Simulation summary

At the ωB97X-D3(BJ) level, the first-order saddle point on the gas-phase ligand-exchange pathway from Ti(CH3)Cl3 + SiH(CH3)3 to TiH(CH3)Cl2 + SiCl(CH3)3 (singlet-state reaction) shows a length of the breaking Ti–Cl bond of 2.38 Å, a bond order (Mayer) of the Ti–Cl bond undergoing cleavage of 0.67, a length of the breaking Si–H bond of 1.70 Å, a bond order (Mayer) of the Si–H bond undergoing cleavage of 0.35, an interatomic distance R(Ti-H) of the incipient bond of 1.71 Å and a MBO of the forming Ti–H bond of 0.56.